Relaxed structures from a DFT study of Rh on Zr's site in HfZrO4 (P-1)

They can include metastable forms and reference structures, such as a clean host or a free molecule. Learned potentials proposed many of the starting structures, and made any amorphous part.

A periodic cell (Hf12O48RhZr11, charge +3, net moment 2 μB), relaxed in DD-RSH-CAM with forces of up to 0.27 eV/Å left:
72
Lattice="-6.0065 5.1987 -5.2178 -6.0416 -5.2094 -5.2139 -3.3502 0.0228 10.493" pbc="T T T"
O -8.799 -0.918 -6.983
Rh -10.426 -0.045 -7.01
Hf -7.276 -2.491 -6.235
O -10.048 1.45 -5.785
O -11.056 -1.102 -5.495
O -6.24 -3.895 -5.051
O -6.245 1.286 -5.123
O -11.262 1.475 -4.986
O -8.1 3.441 -4.577
O -8.134 -1.652 -4.503
Hf -9.78 -2.824 -4.108
Hf -9.761 2.517 -3.907
Zr -12.057 -0.248 -3.659
Zr -6.92 -0.211 -3.688
O -8.568 0.972 -3.356
O -10.477 -1.33 -2.774
O -5.341 3.782 -2.819
O -5.375 -1.423 -2.697
O -5.758 1.29 -2.481
O -5.864 -4.087 -2.352
O -10.891 1.382 -2.409
O -2.527 -1.001 -1.858
O -7.694 -0.925 -1.861
O -7.72 4.189 -1.934
O -12.763 -0.917 -1.819
Zr -9.357 0.22 -1.496
Zr -4.191 0.205 -1.49
Zr -14.4 0.257 -1.469
Hf -6.48 -2.321 -1.054
Hf -6.487 2.775 -1.1
O -2.979 1.682 -0.77
O -8.111 -3.527 -0.701
O -8.156 1.67 -0.725
O -10.037 -1.257 -0.094
O -4.905 -1.193 -0.058
O -10.48 1.281 0.183
O -5.321 1.361 0.15
O -7.247 -1.632 0.772
O -7.197 3.517 0.774
O -12.346 -1.679 0.871
Hf -8.914 -2.79 1.136
Hf -8.897 2.402 1.108
Zr -11.14 -0.162 1.506
Zr -0.94 -0.243 1.487
Zr -6.042 -0.155 1.551
O -7.642 -4.228 1.892
O -7.741 0.931 1.895
O -2.56 0.933 1.85
O -12.892 0.917 1.976
O -9.504 3.884 2.531
O -9.738 -1.318 2.58
O -4.474 -1.264 2.568
O -9.974 -3.873 2.808
O -10.092 1.357 2.801
O -4.862 1.362 2.784
O -6.815 -0.92 3.394
Zr -8.468 0.222 3.749
Zr -3.304 0.247 3.754
Hf -10.495 2.928 4.126
Hf -5.581 -2.343 4.187
Hf -5.535 2.811 4.17
O -7.239 1.698 4.492
O -7.238 -3.506 4.551
O -4.003 -1.247 5.148
O -9.089 3.991 5.117
O -9.119 -1.255 5.17
O -4.417 1.303 5.402
O -6.322 -1.672 6.044
Hf -7.96 2.329 6.341
Hf -7.991 -2.76 6.382
Zr -5.097 -0.205 6.788
O -6.782 0.896 7.125

A periodic cell (Hf12O48RhZr11, charge +2, net moment 3 μB), relaxed in DD-RSH-CAM with forces of up to 0.15 eV/Å left:
72
Lattice="-6.0065 5.1987 -5.2178 -6.0416 -5.2094 -5.2139 -3.3502 0.0228 10.493" pbc="T T T"
O -8.73 -0.929 -7.024
Rh -10.292 0.042 -7.001
Hf -7.281 -2.513 -6.235
O -9.211 1.483 -6.061
O -10.946 -1.092 -5.449
O -6.255 1.255 -5.112
O -6.266 -3.921 -5.041
O -11.501 1.475 -4.866
O -8.121 -1.674 -4.489
O -8.146 3.45 -4.513
Hf -9.811 -2.784 -4.114
Hf -9.895 2.413 -4.016
Zr -6.929 -0.222 -3.677
Zr -12.039 -0.144 -3.693
O -8.626 0.914 -3.417
O -10.489 -1.321 -2.756
O -5.303 3.882 -2.754
O -5.37 -1.385 -2.694
O -5.775 1.364 -2.489
O -5.727 -3.978 -2.356
O -10.899 1.36 -2.383
O -7.688 4.268 -1.885
O -2.569 -0.988 -1.839
O -12.78 -0.893 -1.787
O -7.672 -0.904 -1.836
Zr -14.437 0.213 -1.451
Zr -9.326 0.227 -1.501
Zr -4.229 0.223 -1.507
Hf -6.451 2.849 -1.074
Hf -6.464 -2.388 -0.995
O -3.013 1.721 -0.794
O -8.17 -3.507 -0.718
O -8.137 1.716 -0.748
O -10.046 -1.251 -0.104
O -4.909 -1.218 -0.082
O -5.33 1.349 0.145
O -10.45 1.29 0.183
O -7.296 -1.612 0.797
O -7.18 3.546 0.778
O -12.344 -1.688 0.882
Hf -8.933 -2.815 1.139
Hf -8.874 2.423 1.11
Zr -0.976 -0.264 1.501
Zr -11.089 -0.179 1.48
Zr -6.046 -0.174 1.551
O -2.58 0.942 1.84
O -7.742 -4.269 1.913
O -12.859 0.877 1.903
O -7.73 0.943 1.902
O -4.491 -1.31 2.535
O -9.71 -1.347 2.574
O -9.563 3.844 2.551
O -10.038 -3.9 2.822
O -10.08 1.312 2.796
O -4.889 1.362 2.778
O -6.803 -0.899 3.421
Zr -3.339 0.247 3.743
Zr -8.467 0.232 3.763
Hf -5.59 -2.358 4.19
Hf -10.624 2.849 4.155
Hf -5.555 2.83 4.154
O -7.277 -3.498 4.541
O -7.264 1.722 4.499
O -4.016 -1.244 5.144
O -9.151 3.937 5.144
O -9.118 -1.274 5.174
O -4.453 1.297 5.402
O -6.325 -1.706 6.064
Hf -7.99 2.368 6.344
Hf -8.025 -2.767 6.391
Zr -5.124 -0.211 6.795
O -6.823 0.888 7.106

A periodic cell (Hf12O48RhZr11, charge +1, net moment 2 μB), relaxed in DD-RSH-CAM with forces of up to 0.19 eV/Å left:
72
Lattice="-6.0065 5.1987 -5.2178 -6.0416 -5.2094 -5.2139 -3.3502 0.0228 10.493" pbc="T T T"
O -8.611 -0.94 -7.071
Rh -10.237 0.062 -6.958
Hf -7.371 -2.421 -6.285
O -9.158 1.472 -6.047
O -10.919 -1.159 -5.401
O -6.272 -3.924 -5.061
O -6.252 1.267 -5.098
O -11.473 1.434 -4.91
O -8.138 3.451 -4.501
O -8.122 -1.706 -4.444
Hf -9.827 -2.794 -4.112
Hf -9.886 2.411 -4.025
Zr -12.04 -0.164 -3.693
Zr -6.939 -0.226 -3.681
O -8.633 0.907 -3.412
O -5.375 -1.371 -2.705
O -10.497 -1.324 -2.733
O -5.273 3.891 -2.739
O -5.78 1.369 -2.483
O -5.77 -3.946 -2.412
O -10.905 1.356 -2.387
O -7.673 4.272 -1.87
O -2.574 -0.992 -1.843
O -12.803 -0.893 -1.806
O -7.67 -0.896 -1.82
Zr -14.464 0.242 -1.46
Zr -9.335 0.227 -1.479
Zr -4.234 0.223 -1.502
Hf -6.436 2.857 -1.069
Hf -6.461 -2.408 -1.025
O -3.024 1.682 -0.761
O -8.175 -3.508 -0.731
O -8.145 1.718 -0.744
O -10.046 -1.259 -0.099
O -4.9 -1.244 -0.095
O -5.35 1.318 0.147
O -10.463 1.284 0.2
O -12.361 -1.673 0.815
O -7.274 -1.637 0.793
O -7.193 3.545 0.78
Hf -8.937 -2.809 1.129
Hf -8.889 2.41 1.119
Zr -11.124 -0.215 1.546
Zr -6.049 -0.191 1.548
Zr -0.942 -0.231 1.515
O -2.59 0.921 1.848
O -7.741 -4.259 1.907
O -12.859 0.907 1.939
O -7.718 0.938 1.893
O -9.64 -1.332 2.542
O -4.486 -1.32 2.532
O -9.571 3.872 2.548
O -10.056 -3.864 2.808
O -10.038 1.35 2.794
O -4.894 1.358 2.771
O -6.795 -0.903 3.424
Zr -3.34 0.244 3.736
Zr -8.469 0.23 3.762
Hf -5.592 -2.367 4.203
Hf -5.569 2.845 4.15
Hf -10.617 2.86 4.166
O -7.269 1.713 4.5
O -7.273 -3.508 4.55
O -4.023 -1.251 5.145
O -9.146 3.947 5.146
O -9.149 -1.263 5.162
O -4.457 1.29 5.391
O -6.348 -1.692 6.059
Hf -8.068 -2.78 6.384
Hf -7.991 2.387 6.355
Zr -5.134 -0.209 6.79
O -6.817 0.91 7.118

A periodic cell (Hf12O48RhZr11, net moment 1 μB), relaxed in DD-RSH-CAM with forces of up to 0.22 eV/Å left:
72
Lattice="-6.0065 5.1987 -5.2178 -6.0416 -5.2094 -5.2139 -3.3502 0.0228 10.493" pbc="T T T"
O -8.586 -0.905 -7.046
Rh -10.183 0.125 -6.93
Hf -7.362 -2.412 -6.279
Hf -7.407 2.758 -6.303
O -9.13 1.593 -6.006
O -10.906 -1.159 -5.347
O -6.26 -3.931 -5.057
O -6.228 1.255 -5.081
O -11.489 1.4 -4.925
O -8.124 3.461 -4.455
O -8.099 -1.713 -4.423
Hf -9.817 -2.787 -4.099
Hf -9.835 2.342 -4.11
Zr -12.031 -0.174 -3.672
Zr -6.925 -0.224 -3.67
O -8.601 0.9 -3.342
O -5.36 -1.358 -2.712
O -10.484 -1.338 -2.7
O -5.248 3.906 -2.708
O -5.775 1.38 -2.465
O -5.751 -3.933 -2.423
O -10.899 1.333 -2.396
O -12.807 -0.908 -1.787
O -7.653 -0.91 -1.799
O -2.551 -0.922 -1.825
O -7.647 4.285 -1.844
Zr -9.312 0.235 -1.461
Zr -4.225 0.233 -1.496
Zr -14.487 0.209 -1.445
Hf -6.437 -2.42 -1.028
Hf -6.409 2.874 -1.045
O -3.023 1.708 -0.758
O -8.175 -3.509 -0.73
O -8.124 1.72 -0.72
O -10.035 -1.262 -0.078
O -4.915 -1.231 -0.098
O -10.454 1.282 0.203
O -5.335 1.32 0.163
O -12.354 -1.669 0.829
O -7.261 -1.658 0.808
O -7.192 3.541 0.802
Hf -8.926 -2.82 1.138
Hf -8.885 2.407 1.14
Zr -0.908 -0.233 1.527
Zr -11.113 -0.214 1.563
Zr -6.024 -0.212 1.553
O -2.576 0.916 1.85
O -7.748 -4.282 1.913
O -7.704 0.931 1.904
O -12.822 0.938 1.959
O -9.627 -1.341 2.55
O -4.476 -1.344 2.514
O -9.588 3.858 2.544
O -10.053 -3.863 2.818
O -10.026 1.332 2.802
O -4.884 1.351 2.78
O -6.785 -0.912 3.431
Zr -3.331 0.227 3.731
Zr -8.456 0.237 3.771
Hf -5.577 -2.381 4.187
Hf -5.554 2.841 4.166
O -7.25 1.71 4.51
O -7.267 -3.524 4.551
O -4.015 -1.259 5.134
O -9.136 -1.27 5.162
O -9.158 3.931 5.166
O -4.45 1.284 5.4
O -6.336 -1.695 6.058
Hf -8.047 -2.786 6.391
Hf -8.004 2.403 6.36
Zr -5.133 -0.211 6.798
O -6.822 0.92 7.116

A periodic cell (Hf12O48RhZr11, charge -1), relaxed in DD-RSH-CAM with forces of up to 0.23 eV/Å left:
72
Lattice="-6.0065 5.1987 -5.2178 -6.0416 -5.2094 -5.2139 -3.3502 0.0228 10.493" pbc="T T T"
O -8.49 -0.925 -7.042
Rh -10.18 0.097 -6.977
Hf -7.36 -2.399 -6.288
Hf -7.434 2.752 -6.295
O -9.135 1.629 -6.005
O -10.935 -1.181 -5.32
O -6.254 -3.948 -5.065
O -6.236 1.247 -5.079
O -11.542 1.452 -4.845
O -8.099 -1.73 -4.409
O -8.124 3.472 -4.447
Hf -9.829 -2.784 -4.108
Hf -9.832 2.331 -4.121
Zr -12.036 -0.176 -3.676
Zr -6.927 -0.239 -3.669
O -8.602 0.89 -3.339
O -5.35 -1.356 -2.715
O -10.489 -1.344 -2.693
O -5.282 3.863 -2.737
O -5.785 1.358 -2.461
O -5.813 -3.9 -2.432
O -10.89 1.317 -2.375
O -12.816 -0.913 -1.788
O -7.652 -0.92 -1.801
O -2.553 -0.914 -1.829
O -7.657 4.282 -1.842
Zr -4.232 0.235 -1.494
Zr -14.5 0.207 -1.45
Zr -9.312 0.229 -1.45
Hf -6.431 -2.435 -1.035
Hf -6.406 2.882 -1.043
O -3.032 1.713 -0.763
O -8.183 -3.51 -0.737
O -8.122 1.714 -0.719
O -10.047 -1.269 -0.078
O -4.916 -1.228 -0.105
O -10.449 1.281 0.208
O -5.344 1.312 0.163
O -12.365 -1.687 0.828
O -7.28 -1.639 0.798
O -7.214 3.545 0.799
Hf -8.921 -2.818 1.132
Hf -8.893 2.401 1.14
Zr -6.032 -0.223 1.546
Zr -0.896 -0.223 1.534
Zr -11.131 -0.229 1.582
O -2.596 0.904 1.842
O -7.766 -4.294 1.907
O -12.814 0.93 1.883
O -7.7 0.938 1.904
O -4.483 -1.352 2.509
O -9.568 -1.344 2.538
O -9.599 3.862 2.529
O -10.066 -3.862 2.809
O -10.02 1.335 2.806
O -4.893 1.349 2.778
O -6.778 -0.908 3.429
Zr -3.334 0.228 3.724
Zr -8.463 0.228 3.766
Hf -5.582 -2.389 4.183
Hf -5.563 2.839 4.169
O -7.285 -3.508 4.518
O -7.255 1.702 4.506
O -4.021 -1.261 5.125
O -9.136 -1.27 5.165
O -9.162 3.928 5.153
O -4.456 1.282 5.396
O -6.34 -1.693 6.051
Hf -8.049 -2.811 6.398
Hf -8.025 2.396 6.358
Zr -5.14 -0.213 6.791
O -6.831 0.917 7.112

A periodic cell (Hf12O48RhZr11, charge -2, net moment 1 μB), relaxed in DD-RSH-CAM with forces of up to 0.13 eV/Å left:
72
Lattice="-6.0065 5.1987 -5.2178 -6.0416 -5.2094 -5.2139 -3.3502 0.0228 10.493" pbc="T T T"
O -8.448 -0.931 -7.04
Rh -10.178 0.078 -7.006
Hf -7.35 -2.4 -6.283
Hf -7.4 2.795 -6.273
O -9.054 1.793 -5.937
O -10.971 -1.271 -5.273
O -6.243 -3.948 -5.074
O -6.235 1.247 -5.069
O -11.522 1.434 -4.854
O -8.099 -1.738 -4.4
O -8.105 3.533 -4.41
Hf -9.845 -2.781 -4.11
Hf -9.792 2.347 -4.133
Zr -12.028 -0.19 -3.685
Zr -6.916 -0.25 -3.652
O -8.591 0.887 -3.333
O -5.482 3.691 -2.798
O -5.331 -1.379 -2.704
O -10.476 -1.339 -2.677
O -5.845 -3.893 -2.465
O -10.891 1.314 -2.374
O -5.792 1.266 -2.434
O -12.8 -0.897 -1.783
O -7.651 -0.935 -1.793
O -2.522 -0.877 -1.83
O -7.677 4.313 -1.785
Zr -14.496 0.218 -1.461
Zr -9.325 0.22 -1.451
Zr -4.227 0.221 -1.484
Hf -6.434 2.853 -1.052
Hf -6.415 -2.457 -1.038
O -3.035 1.719 -0.764
O -8.188 -3.494 -0.737
O -8.134 1.704 -0.722
O -10.054 -1.268 -0.067
O -4.913 -1.236 -0.099
O -10.448 1.283 0.197
O -5.347 1.285 0.166
O -12.375 -1.702 0.839
O -7.266 -1.654 0.807
O -7.237 3.538 0.811
Hf -8.919 -2.812 1.136
Hf -8.905 2.401 1.141
Zr -6.03 -0.225 1.546
Zr -11.157 -0.225 1.597
Zr -0.887 -0.218 1.556
O -12.776 0.964 1.797
O -7.766 -4.304 1.883
O -7.71 0.925 1.888
O -2.616 0.908 1.855
O -9.532 -1.342 2.542
O -4.483 -1.344 2.515
O -9.585 3.88 2.512
O -10.062 -3.849 2.799
O -10.014 1.354 2.808
O -4.916 1.364 2.777
O -6.771 -0.893 3.433
Zr -3.341 0.238 3.725
Zr -8.471 0.226 3.756
Hf -5.575 -2.385 4.175
Hf -5.571 2.84 4.176
O -7.299 -3.471 4.474
O -7.264 1.708 4.481
O -4.026 -1.257 5.125
O -9.127 3.95 5.132
O -9.136 -1.261 5.174
O -4.461 1.29 5.394
O -6.34 -1.678 6.042
Hf -8.042 -2.816 6.393
Hf -8.043 2.374 6.357
Zr -5.138 -0.207 6.785
O -6.833 0.915 7.109

A periodic cell (Hf12O48RhZr11, charge -3), relaxed in DD-RSH-CAM with forces of up to 0.17 eV/Å left:
72
Lattice="-6.0065 5.1987 -5.2178 -6.0416 -5.2094 -5.2139 -3.3502 0.0228 10.493" pbc="T T T"
O -8.453 -0.818 -6.903
Hf -7.358 -2.378 -6.297
Hf -7.333 2.859 -6.295
O -9.043 1.918 -6.065
Rh -10.001 0.18 -5.86
O -6.245 -3.962 -5.178
O -11.023 -1.468 -5.229
O -6.24 1.261 -5.08
O -11.498 1.324 -5.014
O -8.073 3.529 -4.428
O -8.061 -1.795 -4.349
Hf -9.736 2.337 -4.178
Hf -9.825 -2.837 -4.099
Zr -12.007 -0.237 -3.693
Zr -6.911 -0.247 -3.657
O -8.494 0.974 -3.27
O -5.511 3.689 -2.805
O -6.054 -3.725 -2.667
O -10.447 -1.356 -2.675
O -5.295 -1.328 -2.711
O -10.889 1.295 -2.434
O -5.778 1.265 -2.433
O -12.771 -0.882 -1.783
O -7.647 -0.921 -1.789
O -2.474 -0.817 -1.823
O -7.676 4.314 -1.78
Zr -14.486 0.249 -1.502
Zr -9.346 0.208 -1.455
Zr -4.225 0.2 -1.483
Hf -6.429 -2.463 -1.115
Hf -6.461 2.824 -1.097
O -8.218 -3.478 -0.774
O -3.046 1.738 -0.786
O -8.147 1.681 -0.707
O -10.049 -1.273 -0.07
O -4.905 -1.292 -0.112
O -5.34 1.203 0.161
O -10.473 1.285 0.172
O -7.241 -1.704 0.813
O -7.264 3.524 0.812
O -12.35 -1.75 0.879
Hf -8.94 -2.795 1.12
Hf -8.917 2.384 1.129
Zr -6.026 -0.26 1.532
Zr -0.827 -0.189 1.562
Zr -11.3 -0.165 1.679
O -12.875 0.924 1.66
O -7.747 -4.31 1.836
O -2.662 0.819 1.82
O -7.721 0.895 1.87
O -4.486 -1.382 2.503
O -9.575 3.891 2.504
O -9.565 -1.339 2.554
O -10.058 -3.828 2.746
O -10.012 1.383 2.794
O -4.925 1.359 2.775
O -6.759 -0.873 3.443
Zr -8.475 0.227 3.747
Zr -3.342 0.225 3.712
Hf -5.576 -2.397 4.165
Hf -5.56 2.836 4.189
O -7.32 -3.42 4.392
O -7.276 1.728 4.466
O -4.023 -1.261 5.112
O -9.078 3.963 5.119
O -9.145 -1.242 5.161
O -4.472 1.28 5.376
O -6.331 -1.687 6.041
Hf -8.074 -2.831 6.368
Hf -8.049 2.39 6.371
Zr -5.152 -0.202 6.766
O -6.844 0.905 7.092

A periodic cell (Hf12O48RhZr11, charge -4, net moment 1 μB), relaxed in DD-RSH-CAM with forces of up to 0.13 eV/Å left:
72
Lattice="-6.0065 5.1987 -5.2178 -6.0416 -5.2094 -5.2139 -3.3502 0.0228 10.493" pbc="T T T"
Rh -10.012 0.506 -7.174
O -8.362 -0.866 -7.002
Hf -7.324 2.806 -6.264
O -8.963 1.801 -5.872
O -6.296 -3.959 -5.151
O -11 -1.411 -5.173
O -6.209 1.211 -5.061
O -11.464 1.364 -4.886
O -8.072 -1.768 -4.393
O -8.063 3.509 -4.365
Hf -9.812 -2.804 -4.121
Hf -9.753 2.316 -4.105
Zr -12.01 -0.246 -3.688
Zr -6.816 4.964 -3.67
Zr -6.877 -0.294 -3.638
O -8.562 0.847 -3.31
O -5.429 3.686 -2.77
O -10.421 -1.356 -2.672
O -5.285 -1.378 -2.68
O -5.946 -3.806 -2.603
O -10.873 1.293 -2.376
O -5.763 1.256 -2.429
O -7.606 -0.956 -1.761
O -2.47 -0.877 -1.794
O -7.627 4.302 -1.764
O -12.706 -0.904 -1.744
Zr -4.204 0.172 -1.489
Zr -9.322 0.167 -1.423
Zr -14.34 0.255 -1.351
Hf -6.368 -2.486 -1.043
Hf -6.4 2.828 -1.04
O -3.042 1.732 -0.816
O -8.144 -3.517 -0.73
O -8.128 1.672 -0.717
O -9.984 -1.337 -0.107
O -4.862 -1.288 -0.086
O -5.323 1.205 0.167
O -10.474 1.27 0.188
O -13.209 0.477 0.669
O -7.257 3.498 0.827
O -12.244 -1.913 0.939
O -7.197 -1.71 0.863
Hf -8.922 2.364 1.145
Hf -8.908 -2.819 1.179
Zr -6.004 -0.239 1.567
Zr -11.502 -0.118 1.634
O -2.602 0.847 1.84
O -7.751 -4.383 1.87
O -7.707 0.887 1.871
O -4.452 -1.378 2.528
O -9.547 3.858 2.536
O -9.453 -1.37 2.575
O -10.055 -3.874 2.764
O -10.015 1.362 2.8
O -4.871 1.358 2.776
O -6.652 -0.742 3.514
Zr -8.479 0.194 3.74
Zr -3.289 0.224 3.731
O -7.446 -3.126 4.149
Hf -10.666 -2.375 4.164
Hf -5.568 -2.39 4.155
Hf -5.517 2.786 4.208
O -7.285 1.743 4.459
O -3.996 -1.27 5.138
O -9.115 -1.273 5.215
O -9.103 3.905 5.157
O -4.418 1.24 5.385
O -6.249 -1.85 6.114
Hf -8.02 -2.894 6.325
Hf -8.009 2.345 6.376
Zr -5.078 -0.236 6.808
O -6.843 0.793 7.065

A periodic cell (Hf12O48RhZr11, charge -5), relaxed in DD-RSH-CAM with forces of up to 0.18 eV/Å left:
72
Lattice="-6.0065 5.1987 -5.2178 -6.0416 -5.2094 -5.2139 -3.3502 0.0228 10.493" pbc="T T T"
Rh -9.592 1.081 -7.49
O -8.451 -1.055 -7.056
Hf -7.334 -2.408 -6.307
Hf -7.419 2.78 -6.299
O -8.971 1.707 -5.757
O -6.298 -3.978 -5.179
O -11.026 -1.403 -5.152
O -6.222 1.24 -5.04
O -11.488 1.389 -4.883
O -8.098 -1.748 -4.369
O -8.102 3.529 -4.388
Hf -9.838 -2.793 -4.113
Hf -9.793 2.347 -4.065
Zr -12.022 -0.214 -3.688
Zr -6.909 -0.251 -3.641
O -8.578 0.892 -3.268
O -5.503 3.696 -2.787
O -10.45 -1.324 -2.659
O -5.335 -1.294 -2.695
O -6.163 -3.725 -2.643
O -10.89 1.318 -2.377
O -5.787 1.291 -2.416
O -2.496 -0.843 -1.801
O -7.662 4.326 -1.755
O -12.751 -0.86 -1.732
O -7.636 -0.923 -1.746
Zr -4.233 0.204 -1.485
Zr -14.447 0.247 -1.406
Zr -9.33 0.2 -1.41
Hf -6.392 -2.482 -1.074
Hf -6.413 2.866 -1.052
O -3.047 1.705 -0.758
O -8.183 -3.486 -0.733
O -8.14 1.709 -0.713
O -9.991 -1.307 -0.102
O -4.871 -1.278 -0.092
O -5.351 1.225 0.158
O -10.479 1.307 0.203
O -7.275 3.54 0.837
O -12.282 -1.864 0.878
O -7.217 -1.696 0.85
O -13.278 0.503 1.061
Hf -8.925 -2.794 1.157
Hf -8.913 2.39 1.15
Zr -6.017 -0.229 1.539
Zr -0.821 -0.2 1.544
Zr -11.372 -0.149 1.71
O -2.671 0.833 1.832
O -7.678 0.908 1.844
O -7.777 -4.351 1.856
O -4.47 -1.352 2.539
O -9.586 3.892 2.498
O -9.462 -1.337 2.558
O -10.063 -3.846 2.754
O -9.881 1.378 2.835
O -4.91 1.384 2.776
O -6.69 -0.791 3.456
Zr -3.315 0.246 3.723
Zr -8.453 0.215 3.76
O -7.391 -3.254 4.247
Hf -5.575 -2.366 4.168
Hf -5.542 2.835 4.208
O -7.272 1.733 4.463
O -4.004 -1.25 5.129
O -9.129 3.905 5.104
O -9.167 -1.231 5.186
O -4.449 1.268 5.38
O -6.326 -1.667 6.007
Hf -8.037 -2.826 6.359
Hf -8.034 2.404 6.37
Zr -5.125 -0.205 6.788
O -6.854 0.877 7.099

A periodic cell (Hf12O48RhZr11, charge +3, net moment 4 μB), relaxed in DD-RSH-CAM with forces of up to 0.11 eV/Å left:
72
Lattice="-6.0065 5.1987 -5.2178 -6.0416 -5.2094 -5.2139 -3.3502 0.0228 10.493" pbc="T T T"
O -8.727 -0.933 -7.019
Rh -10.285 0.033 -7.005
Hf -7.275 -2.509 -6.227
O -9.228 1.473 -6.048
O -10.958 -1.035 -5.455
O -6.261 -3.931 -5.05
O -6.248 1.25 -5.107
O -8.102 -1.659 -4.481
O -8.153 3.456 -4.523
Hf -9.774 -2.759 -4.104
Hf -9.888 2.424 -4.012
Zr -6.912 -0.204 -3.667
Zr -12.051 -0.129 -3.687
O -8.623 0.912 -3.413
O -10.495 -1.315 -2.75
O -5.295 3.873 -2.76
O -5.375 -1.403 -2.702
O -5.773 1.355 -2.478
O -5.73 -3.989 -2.36
O -10.896 1.367 -2.391
O -7.673 4.272 -1.887
O -2.591 -1.019 -1.843
O -12.788 -0.884 -1.798
O -7.659 -0.901 -1.775
Zr -9.327 0.237 -1.5
Zr -4.223 0.23 -1.501
Zr -14.446 0.212 -1.449
Hf -6.443 -2.429 -1.07
Hf -6.446 2.854 -1.073
O -8.135 1.729 -0.756
O -3.003 1.722 -0.782
O -8.184 -3.503 -0.698
O -10.024 -1.267 -0.092
O -4.968 -1.185 -0.068
O -10.444 1.281 0.175
O -5.306 1.399 0.159
O -5.551 -3.646 0.383
O -7.339 -1.608 0.816
O -7.177 3.556 0.782
O -12.334 -1.692 0.867
Hf -8.868 2.421 1.103
Hf -9.071 -2.891 1.16
Zr -0.972 -0.27 1.491
Zr -11.089 -0.171 1.482
Zr -5.941 -0.058 1.6
O -7.757 -4.233 1.914
O -12.847 0.88 1.903
O -7.717 0.901 1.857
O -2.57 0.953 1.851
O -4.459 -1.297 2.537
O -9.721 -1.374 2.574
O -9.57 3.834 2.554
O -10.069 -3.917 2.815
O -10.057 1.296 2.794
O -4.882 1.363 2.776
O -6.786 -0.917 3.374
Zr -8.457 0.209 3.752
Zr -3.308 0.234 3.755
Hf -5.586 -2.365 4.184
Hf -10.619 2.835 4.155
Hf -5.57 2.849 4.152
O -7.273 -3.508 4.533
O -7.265 1.716 4.478
O -4.009 -1.259 5.148
O -9.151 3.931 5.143
O -9.108 -1.274 5.166
O -4.492 1.266 5.398
O -6.336 -1.709 6.041
Hf -7.984 2.363 6.341
Hf -8.02 -2.781 6.374
Zr -5.15 -0.252 6.802
O -6.828 0.88 7.112

A periodic cell (Hf12O48RhZr11, charge +5, net moment 2 μB), relaxed in DD-RSH-CAM with forces of up to 0.17 eV/Å left:
72
Lattice="-6.0065 5.1987 -5.2178 -6.0416 -5.2094 -5.2139 -3.3502 0.0228 10.493" pbc="T T T"
O -8.713 -0.889 -6.991
Rh -10.265 0.094 -6.997
Hf -7.297 -2.552 -6.225
O -9.273 1.534 -6.029
O -10.957 -0.979 -5.401
O -6.204 1.249 -5.159
O -6.256 -3.948 -5.03
O -11.6 1.476 -4.855
O -8.125 3.459 -4.505
O -8.107 -1.692 -4.445
Hf -9.769 -2.832 -4.097
Hf -9.845 2.494 -4.002
Zr -6.934 -0.178 -3.713
Zr -12.112 -0.265 -3.624
O -8.648 0.946 -3.432
O -10.466 -1.333 -2.713
O -5.411 -1.342 -2.721
O -5.259 3.916 -2.731
O -5.76 1.422 -2.497
O -10.946 1.379 -2.442
O -5.726 -3.949 -2.288
O -7.68 4.199 -1.87
O -12.802 -1.007 -1.763
O -2.571 -0.97 -1.836
O -7.677 -0.782 -1.798
Zr -9.438 0.176 -1.581
Zr -4.236 0.204 -1.528
Zr -14.444 0.203 -1.42
Hf -6.536 -2.3 -1.063
Hf -6.311 2.924 -1.068
Hf -11.464 -2.376 -1.043
O -8.092 1.728 -0.81
O -3.043 1.734 -0.798
O -8.196 -3.472 -0.745
O -10.008 -1.249 -0.097
O -4.913 -1.232 -0.098
O -10.412 1.281 0.119
O -5.346 1.363 0.141
O -7.225 -1.69 0.835
O -7.188 3.487 0.78
O -12.323 -1.708 0.875
Hf -8.911 -2.842 1.151
Hf -8.935 2.447 1.173
Zr -0.954 -0.262 1.513
Zr -11.111 -0.169 1.459
Zr -6.044 -0.148 1.559
O -7.779 0.91 1.839
O -7.737 -4.319 1.918
O -12.861 0.893 1.899
O -2.56 0.911 1.85
O -4.483 -1.289 2.548
O -9.72 -1.352 2.567
O -9.563 3.837 2.581
O -10.022 -3.909 2.827
O -10.112 1.32 2.769
O -4.862 1.363 2.77
O -6.806 -0.841 3.45
Zr -8.58 0.093 3.687
Zr -3.324 0.219 3.755
Hf -5.606 -2.353 4.186
Hf -10.631 2.847 4.159
O -7.275 -3.505 4.534
O -7.212 1.676 4.458
O -9.137 -1.301 5.152
O -3.99 -1.274 5.155
O -9.124 3.903 5.165
O -4.459 1.285 5.395
O -6.313 -1.717 6.063
Hf -8.021 -2.747 6.388
Hf -8.008 2.41 6.399
Zr -5.132 -0.211 6.798
O -6.842 0.88 7.034
